Computed values

F6 Hf1 Rb2 in P42/mnm, tetragonal by r²SCAN + SOC -> valence-band spin splitting Δv 0.00 meV, spin-splitting parameter α of the valence band 0.00 eV Å, conduction-band spin splitting 0.00 meV, coefficient α of the linear-in-k spin splitting in the conduction band 0.00 eV Å
In1 O4 Sb1 in Cmmm, orthorhombic by r²SCAN + SOC -> valence-band spin splitting Δv 0.00 meV, spin-splitting parameter α of the valence band 0.00 eV Å, conduction-band spin splitting 0.00 meV, coefficient α of the linear-in-k spin splitting in the conduction band 0.00 eV Å
Sr2Ti6O11N2 in Cm by r²SCAN + SOC -> valence-band spin splitting Δv 3 meV, conduction-band spin splitting 0.00 meV
H4 In1 Rb1 in I41/a, tetragonal by r²SCAN + SOC -> valence-band spin splitting Δv 0.00 meV, spin-splitting parameter α of the valence band 0.00 eV Å, conduction-band spin splitting 0.00 meV, coefficient α of the linear-in-k spin splitting in the conduction band 0.00 eV Å
F8 Hg2 In1 Tl1 in P-1, triclinic by r²SCAN + SOC -> valence-band spin splitting Δv 0.00 meV, spin-splitting parameter α of the valence band 0.00 eV Å, conduction-band spin splitting 0.00 meV, coefficient α of the linear-in-k spin splitting in the conduction band 0.00 eV Å
Br1 Fr2 H1 in R-3m, rhombohedral by r²SCAN + SOC -> valence-band spin splitting Δv 0.00 meV, spin-splitting parameter α of the valence band 0.00 eV Å, conduction-band spin splitting 0.00 meV, coefficient α of the linear-in-k spin splitting in the conduction band 0.00 eV Å
C14H18N4O2S2Si in C2 by r²SCAN + SOC -> valence-band spin splitting Δv 2 meV, conduction-band spin splitting 0.00 meV
C9H18N2O3S in P21, monoclinic by r²SCAN + SOC -> valence-band spin splitting Δv 0.00 meV, conduction-band spin splitting 1 meV
CsSrH2F in P4/mmm by r²SCAN + SOC -> valence-band spin splitting Δv 0.00 meV, spin-splitting parameter α of the valence band 0.00 eV Å, conduction-band spin splitting 0.00 meV, coefficient α of the linear-in-k spin splitting in the conduction band 0.00 eV Å
Ac1 I1 Mg1 Pb1 in R-3m, rhombohedral by r²SCAN + SOC -> valence-band spin splitting Δv 0.00 meV, spin-splitting parameter α of the valence band 0.00 eV Å, conduction-band spin splitting 0.00 meV, coefficient α of the linear-in-k spin splitting in the conduction band 0.00 eV Å
Au1 K1 Mg1 Se2 in Cmme, orthorhombic by r²SCAN + SOC -> valence-band spin splitting Δv 0.00 meV, spin-splitting parameter α of the valence band 0.00 eV Å, conduction-band spin splitting 0.00 meV, coefficient α of the linear-in-k spin splitting in the conduction band 0.00 eV Å
NaYIn4S8 in R3m by r²SCAN + SOC -> valence-band spin splitting Δv 6 meV, spin-splitting parameter α of the valence band 0.12 eV Å, conduction-band spin splitting 0.00 meV
Ag1 Cl4 Cs1 Zn1 in P21/m, monoclinic by r²SCAN + SOC -> valence-band spin splitting Δv 0.00 meV, spin-splitting parameter α of the valence band 0.00 eV Å, conduction-band spin splitting 0.00 meV, coefficient α of the linear-in-k spin splitting in the conduction band 0.00 eV Å
Ac1 Cl1 Te1 in Pnma, orthorhombic by r²SCAN + SOC -> valence-band spin splitting Δv 0.00 meV, spin-splitting parameter α of the valence band 0.00 eV Å, conduction-band spin splitting 0.00 meV, coefficient α of the linear-in-k spin splitting in the conduction band 0.00 eV Å
Cs4CeO4 in C2/m by r²SCAN + SOC -> valence-band spin splitting Δv 0.00 meV, spin-splitting parameter α of the valence band 0.00 eV Å, conduction-band spin splitting 0.00 meV, coefficient α of the linear-in-k spin splitting in the conduction band 0.00 eV Å
Na(H2SeO3)(HSeO3) in Pc by r²SCAN + SOC -> valence-band spin splitting Δv 0.00 meV, conduction-band spin splitting 7 meV